Computed values

HSE gives Mg2IrH5 [P4/nmm] a theoretical band gap of 1.34 eV.

r²SCAN+D4 predicts that CuSi2O5 [Ama2] has a density of 2.86 g/cm³.

GGA-PBEsol gives CsAgF5 [P21] a volume of 19.2 Å³/atom.

r²SCAN+U predicts that Cr2VO6 [C2/m] has a largest atomic moment of 2.14 μB, a magnetisation of 0.67 T, a size of the spin polarisation at Fermi level of 100 % and a lead of parallel spins over the best other order of 19 meV per magnetic atom.

HSE predicts that TlYS2 [R-3m] has an energy of formation of -1.66 eV/atom.

r²SCANh predicts that LiCaP [Pnma] has a volume of 23.3 Å³/atom.

r²SCAN gives OsIrB2 [Pmm2] a density of 15.97 g/cm³, a cohesive energy of 7.12 eV/atom and a states at Fermi level of 0.21 per eV per atom.

r²SCAN+rVV10 predicts that ZrSnF8 [Cmmm] has an energy of formation of -3.31 eV/atom.

r²SCAN+rVV10 predicts that ε-Bi2O3 [Pccn] has a shear modulus of 30 GPa and a Young's modulus of 70 GPa. Experimentally, Bi2O3 (β (tetragonal)) has a Young's modulus of 90 GPa (490 nm film on fused quartz, (021) oriented, nanoindentation).

r²SCAN gives RbIF8 [I4mm] a volume of 15.6 Å³/atom.

r²SCAN gives LaCu2BS4 [Ama2] a density of 4.69 g/cm³ and a cohesive energy of 4.79 eV/atom.

r²SCAN predicts that Li2BeP2 [P-421m] has a density of 1.99 g/cm³, an energy above competing phases of 84 meV/atom and a cohesive energy of 3.30 eV/atom.

DD-r²SCANH with spin-orbit coupling gives CsRb2BiF6 [R3] an excess of the least direct gap over the band gap by DD-r2SCANH of 0.03 eV.

r²SCAN gives Eu3Ga2O7 [I4/mmm] an energy of formation of -2.75 eV/atom.

r²SCAN gives Ca3Pb [Pm-3m] a shear modulus of 28.8 GPa and a Young's modulus of 65 GPa.

r²SCAN predicts that BaAu2F8 [I422] has a bulk modulus of 27 GPa.

r²SCAN+U+rVV10 predicts that VBr3 [C2/c] has a volume of 28.3 Å³/atom.

r²SCAN predicts that PbOs2O6 [Pnma] has a volume of 12.7 Å³/atom.

GGA-PBE predicts that neptunium monobismuthide [P4/mmm] has a volume of 28.3 Å³/atom.

r²SCAN+U predicts that SrCo3(P2O7)2 [P21/c] has an energy of formation of -2.40 eV/atom.

PBEsol+DMFT at 600 K, paramagnetic predicts that SrFe2N3 [Cmc21] (double counting: following, kelvin: 600) has a paramagnet's gap by DMFT of 0.0 eV, a paramagnet's largest lasting local moment along one axis by DMFT of 3.5 μB and a largest instantaneous local moment along one axis by DMFT of 3.68 μB.

r²SCAN+rVV10 gives MgO2 [Imm2] (no spin) a volume of 10.2 Å³/atom.

r²SCAN+U predicts that lithium gadolinium double tungstate [P2/c] has a volume of 12.4 Å³/atom.

r²SCAN+rVV10 gives Cs5S2Cl [P212121] a volume of 39.6 Å³/atom.